Calculations on Ti2RuP3 in R-3c with r²SCAN yield a magnetic moment of 0.00 Bohr magnetons per atom.
With r²SCAN, we obtain for tetragonal Cl6 Tl1 W1 in I-4m2, tetragonal a magnetic moment of 0.00 Bohr magnetons per atom.
Calculations on cubic Al2 Co3 Cu1 Mn2 in Pn-3m, cubic with r²SCAN yield a magnetic moment of 1.24 Bohr magnetons per atom.
With HSE06, we obtain for monoclinic Al2 Ca1 O6 Th1 in P2_1/m, monoclinic a magnetic moment of 0.00 Bohr magnetons per atom.
Calculations on trigonal Ga2 Hf1 Se4 in P-3m1, trigonal with r²SCAN yield a magnetic moment of 0.00 Bohr magnetons per atom.
Calculations on CePtIn2 in Cmcm with PBE yield a magnetic moment of 0.00 Bohr magnetons per atom.
With r2SCAN+rVV10, we obtain for tetragonal Al2 Pd1 S4 in P4_2/mnm, tetragonal a magnetic moment of 0.00 Bohr magnetons per atom.
Calculations on tetragonal Mg5 P4 Sr1 in I-4m2, tetragonal with LAK yield a magnetic moment of 0.00 Bohr magnetons per atom.
With r2SCAN+U+rVV10, we obtain for trigonal Cl9 Co2 Cs3 in P-3m1, trigonal a magnetic moment of 0.29 Bohr magnetons per atom.
Calculations on orthorhombic Cu1 Ge1 In1 S4 in Imma, orthorhombic with r2SCAN+rVV10 yield a magnetic moment of 0.00 Bohr magnetons per atom.
With r2SCAN+U, we obtain for tetragonal Co1 Nb2 O6 in P4_2/mnm, tetragonal a magnetic moment of 0.00 Bohr magnetons per atom.
With r²SCAN, we obtain for cubic H8 Hf3 Mg1 in Pm-3m, cubic a magnetic moment of 0.00 Bohr magnetons per atom.
Calculations on monoclinic H6 Rb3 Y1 in P2_1/c, monoclinic with PBE yield a magnetic moment of 0.00 Bohr magnetons per atom.
Calculations on orthorhombic Hf1 S2 Se1 Sn1 in Pnma, orthorhombic with r²SCAN yield a magnetic moment of 0.00 Bohr magnetons per atom.
With r²SCAN, we obtain for orthorhombic Cl4 Li2 Mg1 in Imma, orthorhombic a magnetic moment of 0.00 Bohr magnetons per atom.
Calculations on trigonal Ca6 Li2 N9 in P-3m1, trigonal with PBE yield a magnetic moment of 0.00 Bohr magnetons per atom.
With r2SCAN+U, we obtain for monoclinic Mg3 O5 V2 in P2, monoclinic a magnetic moment of 0.00 Bohr magnetons per atom.
With r²SCAN, we obtain for Li3YCl6 in P-31m a magnetic moment of 0.00 Bohr magnetons per atom.
With r2SCAN+rVV10, we obtain for hexagonal F3 Li1 Pb1 in P6_3, hexagonal a magnetic moment of 0.00 Bohr magnetons per atom.
Calculations on trigonal Li1 Mn1 Te2 in P3m1, trigonal with r²SCAN (remark: the magnetic order is undecided) yield a magnetic moment of 1.03 Bohr magnetons per atom.
Calculations on Ca2AcRuO6 in P21 with r²SCAN yield a magnetic moment of 0.00 Bohr magnetons per atom.
Calculations on SrCuScTe3 in Cmcm with HSEsol yield a magnetic moment of 0.00 Bohr magnetons per atom.
With r²SCAN, we obtain for trigonal Ba1 Bi2 Mg1 Zn1 in P3m1, trigonal a magnetic moment of 0.00 Bohr magnetons per atom.
With PBE, we obtain for LaCr2Ge2 in I4/mmm a magnetic moment of 0.00 Bohr magnetons per atom.
With HSEsol, we obtain for antifluorite K2PdCl6 a magnetic moment of 0.00 Bohr magnetons per atom.
Calculations on orthorhombic Cs1 F6 La1 Pb1 in Cmcm, orthorhombic with PBE yield a magnetic moment of 0.00 Bohr magnetons per atom.
Calculations on Bi2Ge3Te6 in Cm with r2SCAN+D4 yield a magnetic moment of 0.00 Bohr magnetons per atom.
With r²SCAN, we obtain for monoclinic La1 O4 Os1 in P2/c, monoclinic a magnetic moment of 0.00 Bohr magnetons per atom.
Calculations on triclinic Fe3 Mn3 O12 Ta2 in P1, triclinic with r²SCAN yield a magnetic moment of 0.05 Bohr magnetons per atom.
With PBE, we obtain for SmRu2 in P63/mmc (remark: 4f moments left out) a magnetic moment of 0.00 Bohr magnetons per atom.
With r2SCAN+D4, we obtain for cubic Br1 Cu1 in P-43n, cubic a magnetic moment of 0.00 Bohr magnetons per atom.
With r²SCAN, we obtain for monoclinic Cd1 Cu1 O2 in P2_1/m, monoclinic a magnetic moment of 0.00 Bohr magnetons per atom.